DFT results

[DFT (LDA)] YTaBr2Cl6 (P1) (remark: doubtful: it includes the strain energy of another functional's geometry): enthalpy of mixing ΔH_mix from the P2 end members YTaCl8 and YTaBr8 = 0.653 meV per atom